Simulation summary

Q: What does LAK give for monoclinic Pb2O3 in #14?
A: The harmonic average of the effective mass of holes over crystal directions is 2.491 m_0.

Q: What does PBE give for monoclinic Bi3AgNa2S6 in #12 (biaxial ε_∥ = -1%, (001) plane)?
A: The harmonic average of the effective mass of holes over crystal directions is 0.516 m_0, the strain-induced change in total energy is 1.358 meV per atom and the average in-plane normal stress (+ tensile, − compressive) is -0.932 GPa.

Q: What does PBEsol give for tetragonal InScN2 in #123 (remark: doubtful)?
A: The harmonic average of the effective mass of holes over crystal directions is 0.514 m_0.

Q: What does PBE give for In6P5As in Pmm2 (remark: doubtful: the gap is so narrow that the bands may be inverted)?
A: The harmonic average of the effective mass of holes over crystal directions is 0.058 m_0.

Task: estimate the PBE result for monoclinic GeSiN2O in #8 (remark: doubtful).
Answer: harmonic average of the effective mass of holes over crystal directions 2.748 m_0

Q: What does PBEsol give for monoclinic W2ZnCdO8 in #3 ((100) biaxial strain, ε_∥ = +1.6%, ε_⊥ = 0) (remark: doubtful)?
A: The harmonic average of the effective mass of holes over crystal directions is 1.159 m_0.

Q: What does PBE give for orthorhombic Ti2ZrBa3O9 in #25 ((001) biaxial strain, ε_∥ = +3.6%, ε_⊥ = 0) (remark: doubtful)?
A: The harmonic average of the effective mass of holes over crystal directions is 1.410 m_0.

Q: What does PBEsol give for In3AlO6 in R3 (remark: doubtful)?
A: The harmonic average of the effective mass of holes over crystal directions is 2.604 m_0.

Q: What does optB88-vdW give for orthorhombic Mo3WTe8 in #44 (biaxial ε_∥ = -1.2%, (001) plane)?
A: The harmonic average of the effective mass of holes over crystal directions is 1.352 m_0.

Task: estimate the PBEsol result for cubic ZrHfPb2O6 in #225 (cell parameters taken from Pb2HfTiO6).
Answer: harmonic average of the effective mass of holes over crystal directions 0.412 m_0

Task: estimate the PBE result for monoclinic Ta2BiLuSe8 in #8.
Answer: harmonic average of the effective mass of holes over crystal directions 0.885 m_0

Task: estimate the optB88-vdW result for orthorhombic PbAg2GeTe4 in #40 ((001) biaxial strain, ε_∥ = -2.4%, ε_⊥ = 0).
Answer: harmonic average of the effective mass of holes over crystal directions 0.255 m_0

Task: estimate the PBE result for phenacite-type Ge3N4 (-2% uniaxial deformation along [0001]) (remark: doubtful).
Answer: harmonic average of the effective mass of holes over crystal directions 2.868 m_0

Q: What does GFN1-xTB (tight binding) give for a nanosheet of MoWS4 (uniaxial strain of +1.5% in the sheet plane, transverse to the shortest primitive vector)?
A: The harmonic average of the effective mass of holes over crystal directions is 1.104 m_0, the strain-induced change in total energy is 1.934 meV per atom and the in-plane uniaxial stress (+ tensile, − compressive) is 1.339 N/m.

Task: estimate the PBEsol result for LuBiAl2O6 in P4/mmm (remark: doubtful).
Answer: harmonic average of the effective mass of holes over crystal directions 1.058 m_0

Q: What does PBE+D3 give for rhombohedral ZnCdTe2 in #160 (biaxial ε_∥ = -2.4%, (0001) plane)?
A: The harmonic average of the effective mass of holes over crystal directions is 0.162 m_0, the strain-induced change in total energy is 9.835 meV per atom and the average in-plane normal stress (+ tensile, − compressive) is -2.105 GPa.